reaction ZrCp2Cl2* + AlI3* → ZrCp2Cl* + AlClI3* on Al-terminated D023-ZrAl3(110); harmonic transition-state theory on optB88-vdW//rev-vdW-DF2 (remark: the same calculation in rev-vdW-DF2 missed its lab check on barriers; only an estimate, as no saddle converged; further bonds break past the saddle); log10 of the backward rate constant in s⁻¹ (300 °C, per site at unit coverages): 12.7
Co (P63/mmc), cleavage on the (10-11) plane, cut between atomic planes 1.56 Å apart; DFT (PBEsol); rigid separation energy (at a rigid opening of 0.15 Å): 0.176 J/m²; rigid separation energy (at a rigid opening of 0.3 Å): 0.594 J/m²; rigid separation energy (at a rigid opening of 0.45 Å): 1.135 J/m²; rigid separation energy (at a rigid opening of 0.56 Å): 1.560 J/m²; rigid separation energy (at a rigid opening of 0.6 Å): 1.716 J/m²; rigid separation energy (at a rigid opening of 0.8 Å): 2.468 J/m²
monoclinic ZrO2 (P21/c), Tc on Zr's site, charge -1, spin 1, about C1 symmetry, nucleus: O with 2 Zr at 2.04 to 2.13 Å and 1 Tc at 2.10 Å, 2.1 Å from the atom with the most spin; hybrid DFT (HSE06); net p spin on the atom (in its PAW sphere): 0.009 electrons
α-cristobalite SiO2(101) slab bearing 4.9 single silanols (≡Si-OH) per square nanometer of surface, band of the Si-O stretch of O bonded to Hf and Si (mixed with the Hf-O stretch of O bonded to Hf and Si; one mode per cell) at the reacting site after the step O-HfCl3* + H2O2 → O-HfCl2(OOH)* + HCl (earlier: HfCl4 binds at O-H and loses Cl as HCl), 1.6 nm² cell; DFT (PBEsol) (remark: not checked against measurements; the product may have lower forms; rough, from few k-points); infrared intensity (per cell, summed over both in-plane directions): 310 km/mol
supported Sb_6 cluster on bare β-phase Si3N4(0001), unreacted with the surface; HSE06+D3(BJ)//r²SCAN+rVV10 (remark: the same calculation in r2SCAN+rVV10 missed its lab check; a larger cell may hold a lower, longer shape; the surface is metastable, as it has a lower form; the flat form isn't level); energy of the heaped or upright form less the flat-lying form: 0.13 eV
GaN (P63mc) at a doping level of 2.7×10²¹ cm⁻³ (6.25% substitution of Ga by Ti), periodic array of neutral dopants, at the undoped r2SCAN lattice, site symmetry m, no spin-orbit coupling; TASK on r²SCAN geometries (remark: not checked against measurements; another form is close in energy, and other methods may prefer it; dopant states pin the Fermi level, so the carrier count is an estimate); Fermi level above the conduction band edge (undoped host with as many electrons in rigid bands): 0.462 eV; density of states at the Fermi level (undoped host with as many electrons in rigid bands): 6.2e+20 per eV per cm³
adlayer of Cp on Al/Cu-terminated θ-CuAl2(101), 1.88 nm² cell; rev-vdW-DF2 (remark: lies above a mixture of thinner and denser layers in rev-vdW-DF2); work function (2.7 per nm²): 4.09 eV; mean Bader charge per adsorbate (2.7 per nm²): -0.64 e
HfSiO4 (I41/amd), B on Si's site next to Si on Hf's site, in its lowest form at each charge; DFT (r2SCAN) (remark: not checked against measurements); relaxation volume (charge -1, Fermi level at the valence band top): -14.3 Å³; relaxation volume (charge -1, Fermi level at the conduction band bottom): -18.3 Å³; slope of the formation energy with tensile biaxial strain in the (001) plane (charge -1, Fermi level at the valence band top): 406 meV/%; slope of the formation energy with tensile strain under uniaxial stress along [100] (charge -1, Fermi level at the valence band top, minimum over orientations): 142 meV/%; slope of the formation energy with tensile strain under uniaxial stress along [100] (charge -1, Fermi level at the valence band top, maximum over orientations): 243 meV/%
alpha-quartz germania (P3121, No. 152), (Al_Ge–Si_Ge) defect complex, charge +1, spin 1, about C1 symmetry, nucleus: Al with 4 O at 1.68 to 1.84 Å, part of the defect, 1.84 Å from the atom with the most spin; r²SCAN on HSE06 geometries (remark: the isotropic part lacks core polarization); isotropic ²⁷Al hyperfine coupling a: -24.3 MHz; axial ²⁷Al hyperfine coupling b (A∥ = a + 2b): -0.52 MHz
gaseous AlCl2(NHMe), name: dichloro(methylamido)aluminium; binary-encounter-Bethe (BEB) theory on G0W0 levels//ωB97X-D3(BJ) (remark: not checked against measurements); total electron-impact ionization cross section at 70 eV: 14.8 Å²; total electron-impact ionization cross section at 100 eV: 14.2 Å²; total electron-impact ionization cross section at 200 eV: 11.0 Å²; total electron-impact ionization cross section at 500 eV: 6.33 Å²; total electron-impact ionization cross section at 1000 eV: 3.80 Å²
rutile SnO2(110) hydroxylated with 4.7 terminal + 4.7 bridging OH nm⁻², with 0.8 OH nm⁻² exchanged for Br, 1.29 nm² cell; r²SCAN+rVV10 (remark: sensitive to the slab's thickness); highest occupied level of the slab's upper half (relative to vacuum): -7.34 eV; lowest unoccupied level of the slab's upper half (relative to vacuum): -5.39 eV
W_Hf near the interface of monolayer WSe2 capped with amorphous HfO2, 2.7 Å into the amorphous HfO2 from interface 1, at a site bonded to 7 O; HSE06+D3(BJ) (remark: one site in one model; this method missed its lab check); transition level above valence band of monolayer WSe2 (+2/+1): 0.58 eV; transition level below conduction band of monolayer WSe2 (+2/+1): 1.17 eV; transition level above valence band of amorphous HfO2 (+2/+1): 2.93 eV; transition level below conduction band of amorphous HfO2 (+2/+1): 2.63 eV; transition level above valence band of monolayer WSe2 (+1/0): 1.39 eV; transition level below conduction band of monolayer WSe2 (+1/0): 0.36 eV
amorphous In-Zn oxide (In:Zn = 2:1), In atom (bonded to 5 O; to 6 O without the defect; 2.36 Å from the defect) at an O vacancy with one H 3.1 Å away (charge -1; as H on metal; the missing O was bonded to 3 In; the metals nearest to the vacant site are In at 1.5 Å, In at 2.1 Å, In at 2.4 Å, Zn at 2.4 Å and In at 3.6 Å); DFT (r2SCAN) (remark: not checked against measurements; a learned potential made the glass; it may ionize in a larger cell; metals trap two of the electrons, and in HSE06 such forms are almost never as stable as charge +1; includes a lasting rearrangement of the glass; without the cell's charged background, about 0.2 eV higher per unit of positive charge; with the core hole its sign may differ); initial-state In 1s binding-energy shift (relative to its element's mean in the defect-free film): 0.43 eV; initial-state In 1s binding-energy shift (relative to the same atom without the defect): 0.74 eV
SiH3Cl* ⟶ SiH3* + Cl* on a 5.1 nm⁻² F-precovered, Si-terminated IrSi(011) surface (b < a < c), 1.57 nm² cell; harmonic transition-state theory on rev-vdW-DF2 (remark: this method missed its lab check on clean surfaces' barriers); log10 of the backward rate constant in s⁻¹ (300 °C, per site at unit coverages): -8.6; log10 of the reaction probability per collision from the gas (300 °C, if the layer doesn't block it): -13.6
Sr/Zr co-substituted wurtzite GaN with cation-site fractions of 4.17% Sr and 4.17% Zr, stress-free, one quasi-random Ga44Sr2Zr2N48 cell, uniform polarization reversal through the layered hexagonal structure; DFT (PBEsol) (remark: not checked against measurements); switching barrier: 403.0 meV per formula unit; energy of the reversed state relative to the start, with the dopants left in place: 6.3 meV per formula unit; spontaneous polarization (half the charge switched along c): 128.3 μC/cm²
Langmuir–Hinshelwood step HCOOH* + F* → HCOO* + HF* on the (321) surface of Mo precovered with 10.8 F per nm², 1.11 nm² cell; RPBE//rev-vdW-DF2 (remark: it binds differently on the clean surface); energy of the transition state less that on the clean surface, both relative to the gas: 2.87 eV
clean wurtzite ZnO(10-10), Cl atom (in BCl2; bonded to B) of reacted BCl3 (split into BCl2 (on O and Zn) and Cl (on Zn)), coverage 0.75 per nm²; PBEsol ΔSCF on r²SCAN+rVV10 geometries (remark: not checked against measurements; other products may be lower); core-level Cl 2p3/2 binding-energy shift (relative to Cl bonded to B in gaseous BCl3): -1.31 eV
amorphous In-Ga-Zn oxide (In:Ga:Zn = 2:1:2), Ga atom (bonded to 4 O; 3.81 Å from the defect) at an O vacancy with one H 2.2 Å away (charge -1; as H on metal; the missing O was bonded to 2 In and 1 Zn; the metals nearest to the vacant site are Zn at 1.7 Å, In at 2.0 Å, In at 2.4 Å, Zn at 2.9 Å and Ga at 3.5 Å); DFT (r2SCAN) (remark: such values missed their lab check; a learned potential made the glass; metals trap two of the electrons, and in HSE06 such forms are almost never as stable as charge +1); quadrupole coupling C_Q of ⁷¹Ga: -13.7 MHz; field-gradient asymmetry η: 0.80
molybdenum disilicide (MoSi2) (I4/mmm, No. 139), point defect S_i, most stable site, S next to 3 Si and 3 Mo, host Si displaced off the lattice sites, S taken from H2S with release of H2; RPBE on rescaled r²SCAN geometries (remark: not checked against measurements); solution energy (without zero-point energy): 6.56 eV; solution energy (with zero-point energy from r2SCAN): 6.50 eV
Pt(111)-electrode/monoclinic HfO2(010)/Pt(111)-electrode structure, Hf atom (bonded to 5 O at 1.99 to 2.25 Å, 1 F at 2.11 Å and 1 Pt at 3.20 Å; bonded to the added F; 3.0 Å into the monoclinic HfO2(010) from the electrode's outer plane) at F on O's site (2.4 Å into the monoclinic HfO2(010) from the electrode's outer plane) in a stack; r²SCAN ΔSCF (remark: atoms' shifts narrowly missed their lab check; one small model of the interface; the oxide's binding energies are probably too high); difference of the Hf 4f binding energy from that of gaseous HfF4 (the solid's counted from the Fermi level, and the gas's from the vacuum level): -8.80 eV
4H-SiC (P63mc), C on Si's site next to interstitial F, on the hexagonal site of Si, net spin 0 μB at charge +1 and 1 μB at charge 0; HSE06 + one-dimensional multiphonon theory (remark: one charge is never the lowest (negative U); other routes probably dominate; such values missed their lab check badly, and real capture can be far faster); direct multiphonon capture cross-section at 300 K (electron capture at charge +1): 1.7e-15 cm²; direct multiphonon capture cross-section at 150 K (electron capture at charge +1): 2e-15 cm²; direct multiphonon capture cross-section at 450 K (electron capture at charge +1): 1.9e-15 cm²; direct multiphonon capture coefficient at 300 K (electron capture at charge +1): 3.3e-08 cm³/s; activation energy of the capture cross-section near 300 K (electron capture at charge +1): 0.00 eV; direct multiphonon capture cross-section at 300 K (hole capture at charge 0): 6e-20 cm²
addition of H2O to aqueous [Mn(C3H2O4)(H2O)4] with loss of H⁺ to form [Mn(C3H2O4)(OH)(H2O)4]⁻, ligand, in any protonation state: malonate; PBE0-D3(BJ)/SMD//B3LYP-D4 with 12 explicit outer waters (remark: the same calculation in ωB97M-V/SMD missed its lab check; the method's mean absolute error on like measurements is 2.2 log units); pKa at 25 °C: 10.4
a-In-Zn-O (cation ratio In:Zn = 1:2), Zn atom (neighbours O at 1.85, 1.87 and 2.02 Å; nearest metal Zn at 2.75 Å; 2.18 Å from the defect) at an O vacancy (charge +2; the missing O was bonded to 3 Zn; nearest metals Zn at 2.1 Å, Zn at 2.2 Å, Zn at 2.8 Å, Zn at 2.8 Å and Zn at 3.2 Å); r²SCAN ΔSCF (remark: not checked against measurements; a learned potential made the glass; without the cell's charged background, about 0.2 eV higher per unit of positive charge); core-level Zn 2p binding-energy shift (relative to its element's mean in the defect-free film): 1.27 eV
Al2O3/GaN(0001) interface with a nearby oxygen vacancy, 2.7 Å into the amorphous Al2O3 from interface 1, the Ga face, (0001), of GaN against Al2O3; TASK (remark: one site in one model; a metastable level in HSE06; a nearby site is lower; a lower state of another sort isn't counted; the carrier is trapped on other atoms nearby; the same calculation in HSE06 missed its lab check); transition level above valence band of GaN (+1/0): 2.81 eV